Computed values

α-cristobalite SiO2(101) with 4.9 single silanols per nm², band of the Si-O stretch of O bonded to Hf and Si (mixed with the Hf-O stretch of O bonded to Hf and Si; one mode per cell) at the reacting site after the step O-HfCl3* + H2 → O-HfHCl2* + HCl (earlier: HfCl4 binds at O-H and loses Cl as HCl), 1.6 nm² cell by r²SCAN+rVV10 (remark: the product may have lower forms) → mean length of the stretching bonds 1.617 Å, Cartesian force constant between the bond's two atoms (along the bond) 24.3 eV/Å², share of the named motion in the band 54 %